| crystal | space group | case | functional | remark | magnetization M [μB per atom] |
|---|---|---|---|---|---|
| TaWV2Se8 | Imm2, orthorhombic | spins ferromagnetic | rVV10 | - | 0.16 |
| wolframite-type MnMoO4 | P2/c | - | r2SCAN+SOC | - | 0.83 |
| K2AgMnBr6 | C2/m | spins ferromagnetic | MGGAC | - | 0.40 |
| TiVSn2S8 | P-3m1, trigonal | -3.6% biaxial strain in the (0001) plane, other dimensions held | PBEsol+SOC | - | 0.08 |
| Fe5Si | P-3m1, trigonal | - | mBEEF | - | 2.04 |
| Ti2Cu3 | P4/nmm | +3.6% biaxial strain in the (001) plane | DFT (PBEsol) | - | 0.05 |
| Sr4CuO5 | I4/m, tetragonal | - | hybrid DFT (HSE06) | - | 0.10 |
| YFe2O6 | P-31m, trigonal | - | DFT (r2SCAN) | - | 0.56 |
| Ru4IrCoSi2 | P-4m2, tetragonal | - | DFT (r2SCAN) | - | 0.59 |
| TiCoCuIr | F-43m | - | r2SCAN+SOC | doubtful | 0.34 |
| CsCrSe2 | R-3m, rhombohedral | - | DFT (r2SCAN) | - | 0.75 |
| CsCl-type cobalt monosilicide | Pm-3m, cubic | +1% uniaxial strain along [111], other dimensions held | DFT (r2SCAN) | - | 0.46 |